Computed values

r2SCAN+rVV10 run on single Al adatom at an A step (with a square microfacet) of Re(0001) finished: d_NN(Re) at the step foot = 2.63 Å, unsigned Hirshfeld atomic spin moment at the foot of the step = 0.00 Bohr magnetons